When a (110)-oriented AuGaZn4 surface (#123) (7.3 Å film) is calculated with HSE06 hybrid DFT (remark: doubtful), the density of states within about 0.2 eV of the Fermi level is 0.207 states/eV per atom.